Q: What does DFT-HSE06 give for MgPtSe2 in Immm?
A: The calculated least direct gap is 1.45 eV, the calculated band gap with spin-orbit coupling is 0.18 eV and the calculated least direct gap with spin-orbit coupling is 1.34 eV.

Task: estimate the r²SCAN+rVV10 result for titanium selenide (TiSe2) in R-3m, rhombohedral.
Answer: daylight through a 10 nm film 62 %, width of hyperbolic range 0.02 eV and mean interband ε2 from 800 to 2500 nm 13

Q: What does DFT-r2SCAN give for Y2GeS5 in P2_1/c, monoclinic?
A: The energy above hull is 45 meV/atom, the cohesive energy is 4.97 eV/atom and the density is 3.96 g/cm³.

Task: estimate the DFT-r2SCAN result for intermetallic BaAu6Sn8 in R-3, rhombohedral.
Answer: states at Fermi level with spin-orbit coupling 0.47 per eV per atom